| Formula | Symmetry | Case | Theory | Remark | ZPL position for hole capture by a center of charge 0 [eV] | Relaxation energy E_rel (hole capture, initial charge 0) [eV] | 300 K emission peak width (FWHM) for capture of a VBM hole by the 0 charge state [eV] |
|---|---|---|---|---|---|---|---|
| GaAl₃P₄ | P4̄3m, #215 | Zr substitutional on Al (Zr_Al), alloy with ordered site occupancies | r2SCAN with HSE06 band edges + a polaron self-interaction correction | this method missed its lab check on levels | 1.54 | 0.12 | 0.18 |